DFT results

Q: What does hybrid DFT (HSE06) give for P on the Si site (PSi) in amorphous Hf₁₆.₆₇O₆₆.₆₇Si₁₆.₆₇ (remark: this method missed its lab check; a learned potential made the glass)?
A: The site-to-site standard deviation of the vertical transition level (0 → +1) relative to the valence band maximum is 0.62 eV, the site-to-site standard deviation of the vertical transition level (0 → -1) relative to the valence band maximum is 0.39 eV and the site-to-site standard deviation of the vertical transition level (-1 → 0) relative to the valence band maximum is 0.40 eV.